* dissociation of adsorbed IrH(PF<sub>3</sub>)<sub>4</sub> into adsorbed Ir(PF<sub>3</sub>)<sub>4</sub> and H on the Al/Ir-terminated IrAl(110) surface: harmonic transition-state theory on RPBE//rev-vdW-DF2 (remark: the barrier may be far too high, as the top wasn't joined to the reactant; no saddle, as the path falls straight to the products; further bonds break past the saddle; the reactant is unbound in this method, so this means little) lg(k<sub>fwd</sub>/s⁻¹) at 200 °C 1.4, lg(k<sub>fwd</sub>/s⁻¹) at 300 °C 3.4, lg(k<sub>fwd</sub>/s⁻¹) at 400 °C 4.8
* Ir(CH<sub>2</sub>CHCH<sub>2</sub>)<sub>3</sub>(ads) → Ir(CH<sub>2</sub>CHCH<sub>2</sub>)<sub>2</sub>(CH<sub>2</sub>CCH<sub>2</sub>)(ads) + H(ads) on Ir(111) at a NH precoverage of 3.7 nm⁻², 1.61 nm² cell: harmonic transition-state theory on RPBE//rev-vdW-DF2 (remark: the layer rearranges into a lower form than its reference; counts from the reactant's rearranged layer; the top may be too high, as its layer is in a higher form than the reactant's; the search may have missed a lower arrangement of the layer; the barrier may be too low, as DFT didn't follow the whole path; may be too fast, as any rise to the separated fragments isn't counted; the reactant is unbound in this method, so this means little) lg(k<sub>fwd</sub>/s⁻¹) at 200 °C 5.0, lg(k<sub>fwd</sub>/s⁻¹) at 300 °C 6.2, lg(k<sub>fwd</sub>/s⁻¹) at 400 °C 7.1
* splitting of chemisorbed AlFI<sub>2</sub> into adsorbed AlFI and an iodine adatom on Al-terminated NiAl(100): harmonic transition-state theory on r²SCAN+rVV10//rev-vdW-DF2 (remark: the same calculation in rev-vdW-DF2 missed its lab check on barriers; no saddle, as the path falls straight to the products) lg(k<sub>fwd</sub>/s⁻¹) at 200 °C 13.0, lg(k<sub>fwd</sub>/s⁻¹) at 300 °C 13.1, lg(k<sub>fwd</sub>/s⁻¹) at 400 °C 13.1, log10 of the reverse reaction rate per site in s⁻¹ at unit coverages and 300 °C 11.4, common logarithm of the reaction probability per molecule striking the surface from the gas at 300 °C 0.0
* the reaction Rh(acac)(cod)* → Rh(CH3C(O)CHC(CH2)O)(cod)* + H* on Rh(211) precovered with 11.2 H per nm², 1.78 nm² cell, acac: acetylacetonate, cod: 1,5-cyclooctadiene: harmonic transition-state theory on optB88-vdW//rev-vdW-DF2 (remark: the same calculation in rev-vdW-DF2 missed its lab check on clean surfaces' barriers; may be too fast, as any rise to the separated fragments isn't counted) lg(k<sub>fwd</sub>/s⁻¹) at 200 °C 8.7, lg(k<sub>fwd</sub>/s⁻¹) at 300 °C 9.4, lg(k<sub>fwd</sub>/s⁻¹) at 400 °C 9.9
* (CH₃)₂NNH₂(a) → CH₃N(CH₂)NH₂(a) + H(a) on Ru(0001) precovered with 1.3 1,5-COD/nm², 1.59 nm² cell, cod: 1,5-cyclooctadiene: harmonic transition-state theory on optB88-vdW//rev-vdW-DF2 (remark: the same calculation in rev-vdW-DF2 missed its lab check on clean surfaces' barriers; may be too fast, as any rise to the separated fragments isn't counted) lg(k<sub>fwd</sub>/s⁻¹) at 200 °C 6.5, lg(k<sub>fwd</sub>/s⁻¹) at 300 °C 7.6, lg(k<sub>fwd</sub>/s⁻¹) at 400 °C 8.3
* splitting of adsorbed SiBr<sub>2</sub>Cl<sub>2</sub> into adsorbed SiBr<sub>2</sub>Cl and one chlorine adatom on the silicon-terminated (210) face of HfSi (axis lengths b < c < a): harmonic transition-state theory on r²SCAN+rVV10//rev-vdW-DF2 (remark: the same calculation in rev-vdW-DF2 missed its lab check on barriers; the saddle is mainly another motion than the bond's breaking) lg(k<sub>fwd</sub>/s⁻¹) at 200 °C 8.6, lg(k<sub>fwd</sub>/s⁻¹) at 300 °C 9.3, lg(k<sub>fwd</sub>/s⁻¹) at 400 °C 9.8, log10 of the reverse reaction rate per site in s⁻¹ at unit coverages and 300 °C -11.3, common logarithm of the reaction probability per molecule striking the surface from the gas at 300 °C -0.7
* the reaction Hf(N(CH3)2)3(NH2)(Cp)* + H* → Hf(N(CH3)2)2(NH2)(Cp)* + HN(CH3)2* on Hf/N-terminated HfN(100): harmonic transition-state theory on rev-vdW-DF2 (remark: this method missed its lab check on barriers; a much lower path may exist) log10(k<sub>f</sub>/s⁻¹) at 200 °C, per site at unit coverages -6.0, log10(k<sub>f</sub>/s⁻¹) at 300 °C, per site at unit coverages -2.6, log10(k<sub>f</sub>/s⁻¹) at 400 °C, per site at unit coverages -0.3, log10 of the reverse reaction rate per site in s⁻¹ at unit coverages and 300 °C -2.6
* reaction Mo(N(CH<sub>3</sub>)<sub>2</sub>)4* → Mo(N(CH<sub>3</sub>)<sub>2</sub>)3* + N(CH<sub>3</sub>)<sub>2</sub>* on Mo(321) precovered with 13.2 O per nm², 1.67 nm² cell: harmonic transition-state theory on rev-vdW-DF2 (remark: this method missed its lab check on clean surfaces' barriers; the layer has a lower arrangement that the search missed) lg(k<sub>fwd</sub>/s⁻¹) at 200 °C 12.6, lg(k<sub>fwd</sub>/s⁻¹) at 300 °C 12.6, lg(k<sub>fwd</sub>/s⁻¹) at 400 °C 12.6, base-10 logarithm of the reaction probability per incident gas molecule at 300 °C, if not blocked by the layer 0.0
* decomposition step of surface-bound cyclic C(CH<sub>3</sub>)(NCH<sub>3</sub>)N(CH<sub>3</sub>)SiH to cyclic C(CH<sub>3</sub>)(NCH<sub>3</sub>)N(CH<sub>3</sub>)Si plus adsorbed H on Ni(111): harmonic transition-state theory on RPBE//rev-vdW-DF2 (remark: no saddle was found on the path) lg(k<sub>fwd</sub>/s⁻¹) at 200 °C 12.9, lg(k<sub>fwd</sub>/s⁻¹) at 300 °C 13.0, lg(k<sub>fwd</sub>/s⁻¹) at 400 °C 13.1
* surface step SiH<sub>3</sub>N(C(CH<sub>3</sub>)(NCH(CH<sub>3</sub>)<sub>2</sub>))(CH(CH<sub>3</sub>)<sub>2</sub>)* → H* + SiH<sub>2</sub>N(C(CH<sub>3</sub>)(NCH(CH<sub>3</sub>)<sub>2</sub>))(CH(CH<sub>3</sub>)<sub>2</sub>)* on Ni/Si-terminated NiSi (010) (cell setting b < a < c): harmonic transition-state theory on optB88-vdW//rev-vdW-DF2 (remark: the same calculation in rev-vdW-DF2 missed its lab check on barriers; a lower, chelated state may have been missed) lg(k<sub>fwd</sub>/s⁻¹) at 200 °C 12.8, lg(k<sub>fwd</sub>/s⁻¹) at 300 °C 12.8, lg(k<sub>fwd</sub>/s⁻¹) at 400 °C 12.9
* reaction Al(N(CH3)2)(acac)* → Al(N(CH3)2)* + acac* on Al/Cu-terminated θ-CuAl2(101), acac: acetylacetonate: harmonic transition-state theory on RPBE//rev-vdW-DF2 (remark: DFT didn't follow the whole path) lg(k<sub>fwd</sub>/s⁻¹) at 200 °C 0.7, lg(k<sub>fwd</sub>/s⁻¹) at 300 °C 2.9, lg(k<sub>fwd</sub>/s⁻¹) at 400 °C 4.5, log10 of the reverse reaction rate per site in s⁻¹ at unit coverages and 300 °C 4.7
* the reaction NH2* → NH* + H* on Si-terminated tetragonal WSi2(112) precovered with 7.2 N per nm², 1.24 nm² cell: harmonic transition-state theory on rev-vdW-DF2 (remark: this method missed its lab check on clean surfaces' barriers; the surface itself rearranges) lg(k<sub>fwd</sub>/s⁻¹) at 200 °C -2.9, lg(k<sub>fwd</sub>/s⁻¹) at 300 °C -0.3, lg(k<sub>fwd</sub>/s⁻¹) at 400 °C 1.6, log10 of the reverse reaction rate per site in s⁻¹ at unit coverages and 300 °C -0.3
* surface step Al(CH<sub>3</sub>CH(CH<sub>2</sub>)CH<sub>3</sub>)Br<sub>2</sub>* → AlBr<sub>2</sub>* + CH<sub>3</sub>CH(CH<sub>2</sub>)CH<sub>3</sub>* on ZrAl<sub>3</sub>(110) (D023 structure, Al-terminated): harmonic transition-state theory on rev-vdW-DF2 (remark: this method missed its lab check on barriers) lg(k<sub>fwd</sub>/s⁻¹) at 200 °C 8.1, lg(k<sub>fwd</sub>/s⁻¹) at 300 °C 8.8, lg(k<sub>fwd</sub>/s⁻¹) at 400 °C 9.3, log10 of the reverse reaction rate per site in s⁻¹ at unit coverages and 300 °C 10.2, common logarithm of the reaction probability per molecule striking the surface from the gas at 300 °C 0.0
* the reaction Si2H6* → 2 SiH3* on Si-terminated Mo3Si(110) precovered with 8.9 Si per nm², 1.35 nm² cell: harmonic transition-state theory on RPBE//rev-vdW-DF2 (remark: the reactant is unbound in this method, so this means little) lg(k<sub>fwd</sub>/s⁻¹) at 200 °C 2.7, lg(k<sub>fwd</sub>/s⁻¹) at 300 °C 4.2, lg(k<sub>fwd</sub>/s⁻¹) at 400 °C 5.3
* the reaction SiHCl3* → SiHCl2* + Cl* on Si-terminated C54-TiSi2(111) precovered with 13.2 F per nm², 1.36 nm² cell: harmonic transition-state theory on rev-vdW-DF2 (remark: this method missed its lab check on clean surfaces' barriers; the surface itself rearranges; the layer rearranges into a lower form than its reference; counts from the reactant's rearranged layer; the search may have missed a lower arrangement of the layer; may include a further rebuilding of the surface; the layer is metastable; may be too fast, as any rise to the separated fragments isn't counted; further bonds break past the saddle) lg(k<sub>fwd</sub>/s⁻¹) at 200 °C -15.5, lg(k<sub>fwd</sub>/s⁻¹) at 300 °C -10.7, lg(k<sub>fwd</sub>/s⁻¹) at 400 °C -7.4
* reaction Al(CH3CH(CH2)CH3)(EtCp)* → Al(CH3CH(CH2)CH3)* + (EtCp)* on Al-terminated Ni2Al3(10-11): harmonic transition-state theory on optB88-vdW//rev-vdW-DF2 (remark: the same calculation in rev-vdW-DF2 missed its lab check on barriers; an adsorbate's ring lies on the surface, and has nearly left its metal; no saddle, as the path falls straight to the products) lg(k<sub>fwd</sub>/s⁻¹) at 200 °C 10.7, lg(k<sub>fwd</sub>/s⁻¹) at 300 °C 11.1, lg(k<sub>fwd</sub>/s⁻¹) at 400 °C 11.4